1. In-Ga-Zn oxide (amorphous, 2:1:3 metal atomic ratio), H atom (neighbours In at 1.77 Å (which has 4 O); nearest O at 2.39 and 2.48 Å) at interstitial H (charge -1; as H on metal; nearest metals In at 1.8 Å, Zn at 2.4 Å, Zn at 2.5 Å, In at 2.8 Å and Zn at 3.0 Å): HSE06 on r²SCAN geometries (remark: such values missed their lab check, which had only other elements; a learned potential made the glass; usually not the lowest form at this charge) ²H C_Q 0.051 MHz, η (EFG) 0.03
2. P-3m1 hexagonal La<sub>2</sub>O<sub>3</sub> (0001) film, free-standing, 6 cation layers, (hkl) relative to a 3.9 Å × 3.9 Å × 6.1 Å cell, 2 × 2 in-plane supercell, adsorbate-free, 2 Sr on La sites with 1 V_O per 53 Å² cell, dopants in the slab's central layers: r²SCAN+rVV10 (remark: not checked against measurements) layer-resolved mean bond-vector change on doping, cation layer 1 from either surface, face-averaged 0.10 Å, layer-resolved mean bond-vector change on doping, cation layer 2 from either surface, face-averaged 0.16 Å, layer-resolved mean bond-vector change on doping, cation layer 3 from either surface, face-averaged 0.26 Å